DFT results

Q: What does HSE06 ΔSCF on r2SCAN geometries give for a Zn atom (with a share of the trapped electrons; neighbours O at 1.94, 2.07 and 2.08 Å; nearest metal In at 2.78 Å; 2.22 Å from the defect) at an O vacancy holding one H (charge -1; as H on metal; the missing O was bonded to 2 In and 2 Zn; nearest metals In at 2.1 Å, Zn at 2.2 Å, Zn at 2.3 Å, In at 2.4 Å and In at 2.8 Å) in amorphous phase of In-Ga-Zn-O with 4:2:3 cation stoichiometry (remark: not checked against measurements; a learned potential made the glass; it may ionize in a larger cell; metals trap two of the electrons, and in HSE06 such forms are almost never as stable as charge +1; without the cell's charged background, about 0.2 eV higher per unit of positive charge)?
A: The XPS chemical shift ΔE_b of the Zn 2p level relative to its mean in the defect-free film is -0.43 eV.

Task: estimate the LAK ΔSCF on r2SCAN geometries result for a Zn atom (neighbours O at 1.93, 1.95 and 2.03 Å; H at 1.65 Å; nearest metal Zn at 2.54 Å; 1.65 Å from the defect) at an O vacancy holding two H (charge 0; as two H on metals; the missing O was bonded to 1 In, 1 Ga and 1 Zn; nearest metals Zn at 2.1 Å, In at 2.1 Å, Zn at 2.7 Å, Ga at 3.0 Å and Ga at 3.1 Å) in a-InGaZnO₄ (cooling rate 3 K/ps) (remark: not checked against measurements; a learned potential made the glass).
Answer: XPS chemical shift ΔE_b of the Zn 2p level relative to its mean in the defect-free film 0.05 eV

Task: estimate the r2SCAN ΔSCF result for a Zn atom (with a share of the trapped electrons; neighbours O at 1.96, 2.00 and 2.08 Å; nearest metal Zn at 2.58 Å; 5.12 Å from the defect) at interstitial H (charge -1; as a hydroxyl; nearest metals Zn at 2.5 Å, In at 2.5 Å, Zn at 2.6 Å, Zn at 2.6 Å and In at 2.7 Å) in amorphous In-Ga-Zn oxide (In:Ga:Zn = 1:1:4) (remark: not checked against measurements; a learned potential made the glass; it may ionize in a larger cell; metals trap two of the electrons, and in HSE06 such forms are almost never as stable as charge +1; includes a lasting rearrangement of the glass; without the cell's charged background, about 0.2 eV higher per unit of positive charge).
Answer: XPS chemical shift ΔE_b of the Zn 2p level relative to its mean in the defect-free film -0.21 eV

Task: estimate the r2SCAN ΔSCF result for a Zn atom (neighbours O at 1.94, 2.02 and 2.03 Å; H at 1.65 Å; nearest metal Zn at 2.87 Å; 1.65 Å from the defect) at interstitial H (charge -1; as H on metal; nearest metals Zn at 1.7 Å, In at 1.8 Å, Zn at 2.6 Å, Zn at 3.1 Å and Ga at 3.2 Å) in amorphous phase of In-Ga-Zn-O with 5:1:3 cation stoichiometry (remark: not checked against measurements; a learned potential made the glass; usually not the lowest form at this charge; without the cell's charged background, about 0.2 eV higher per unit of positive charge).
Answer: XPS chemical shift ΔE_b of the Zn 2p level relative to its mean in the defect-free film -0.04 eV

Task: estimate the LAK ΔSCF on r2SCAN geometries result for the nearest metal to an H on metal at interstitial H (charge -1) in amorphous In-Ga-Zn oxide (In:Ga:Zn = 2:1:2) (remark: not checked against measurements; a learned potential made the glass; without the cell's charged background, about 0.2 eV higher per unit of positive charge; some sites include a lasting rearrangement of the glass; most sites probably have a lower form).
Answer: avg. ΔBE(Zn 2p) (9 Zn sites, vs. mean Zn BE of the defect-free film) -0.21 eV, Zn 2p BE shift vs. the defect-free film's Zn mean (lowest of 9 Zn sites) -0.81 eV and Zn 2p core-level shift (CLS) from the mean Zn 2p BE of the defect-free film, maximum across the 9 sites that are Zn 0.34 eV

Q: What does HSE06 ΔSCF on r2SCAN geometries give for a Zn atom (neighbours O at 1.98, 2.07 and 2.14 Å; H at 1.86 Å; nearest metal Ga at 2.50 Å; 1.41 Å from the defect) at an O vacancy holding one H (charge -1; as H on metal; the missing O was bonded to 1 In, 1 Ga and 2 Zn; nearest metals Zn at 1.4 Å, Ga at 1.6 Å, Zn at 2.3 Å, In at 2.4 Å and Ga at 3.4 Å) in amorphous phase of In-Ga-Zn-O with 1:3:2 cation stoichiometry (remark: not checked against measurements; a learned potential made the glass; it may ionize in a larger cell; metals trap two of the electrons, and in HSE06 such forms are almost never as stable as charge +1; without the cell's charged background, about 0.2 eV higher per unit of positive charge)?
A: The XPS chemical shift ΔE_b of the Zn 2p level relative to its mean in the defect-free film is -0.38 eV.

Q: What does HSE06 ΔSCF on r2SCAN geometries give for a Zn atom (neighbours O at 2.01, 2.08 and 2.11 Å; H at 1.70 Å; nearest metal Ga at 2.97 Å; 1.7 Å from the defect) at interstitial H (charge -1; as H on metal; nearest metals Zn at 1.7 Å, Zn at 1.7 Å, Zn at 2.9 Å, Ga at 3.0 Å and Zn at 3.3 Å) in amorphous phase of In-Ga-Zn-O with 1:3:6 cation stoichiometry (remark: not checked against measurements; a learned potential made the glass; usually not the lowest form at this charge; includes a lasting rearrangement of the glass; without the cell's charged background, about 0.2 eV higher per unit of positive charge)?
A: The XPS chemical shift ΔE_b of the Zn 2p level relative to its mean in the defect-free film is 0.69 eV.

Task: estimate the LAK ΔSCF on r2SCAN geometries result for a Zn atom (neighbours O at 1.91, 1.92, 1.95 and 2.12 Å; nearest metal Zn at 2.75 Å) in amorphous Ga-Zn oxide (Ga:Zn = 1:2) (defect-free, quenched sample 2) (remark: not checked against measurements; a learned potential made the glass).
Answer: XPS chemical shift ΔE_b of the Zn 2p level relative to its mean in the defect-free film -0.08 eV